ZnO (zinc oxide), zinc-site vacancy, charge -1, spin 1/2, about Cs symmetry, nucleus: Zn with 4 O at 1.96 to 1.98 Å, 4.82 Å from the atom with the most spin, mean of 2 alike / DD-PBE0 on HSE06 geometries (remark: the sign means little, as η is near 1) / quadrupole coupling eQVzz/h of ⁶⁷Zn 2.84 MHz